Calculated properties

Compound, Symmetry, Theory, Computed VBM–CBM gap [eV], measured
alpha-NaOH, Cmcm, HSE06 hybrid DFT, 4.81, -
Ni2TiSi, Fm-3m, DFT (PBE), 0.00, -
Cu2MoSe4, P-42m, DD-r2SCANH with spin-orbit coupling, 1.50, -
RbF2, I4/mmm, HSE06 hybrid DFT, 3.98, -
ordered Mg0.25Zn0.75Se, P-43m, HSE06 hybrid DFT, 2.69, -
LaAlCO, P4/nmm, r2SCAN+D4, 1.43, -
ScCrO3, C2, r2SCAN meta-GGA, 2.41, -
cinnabar (HgS), -, HSE06 hybrid DFT, 2.35, "band gap 2.0 eV (α (cinnabar, hexagonal))"
ZrICl, R3m, HSE06 hybrid DFT, 1.25, -
EuPt2H6, P4/mmm, r2SCAN meta-GGA, 0.00, -
RbTl2GaF6, Fm-3m, HSE06 hybrid DFT, 5.97, -
Tl2PbHfSe4, C2/c, HSE06 hybrid DFT, 1.10, -